Simulation summary

A 2D sheet of W2Mo2S5Se3 (+3.6% in-plane uniaxial strain perpendicular to the shortest lattice vector) was studied in DFT-PBEsol, where its strain energy E_s equals 14.19 meV per atom and its uniaxial stress (tension positive) equals 4.248 N/m.
Within r2SCAN+D3(BJ), Mg2TiSiO6 (R3) is found to have a bulk modulus B_0 of 198 GPa.